Task: estimate the hybrid DFT (HSE06) result for tetragonal Fe2PtB2 (P4/mbm, no. 127).
Answer: magnetization M 1.17 μ_B/atom

Task: estimate the DFT (PBEsol) result for orthorhombic Zr2Cr2CN3 (Imm2, no. 44) (using the Zr2Mo2CN3 cell parameters).
Answer: magnetization M 0.14 μ_B/atom

Q: What does hybrid DFT (HSE06) give for orthorhombic MgCoO2 (Pmmm, no. 47)?
A: The magnetization M is 0.00 μ_B/atom.

Task: estimate the DFT (r2SCAN) result for rhombohedral manganese metagermanate (R32, no. 155) (remark: not the ground state).
Answer: magnetization M 1.00 μ_B/atom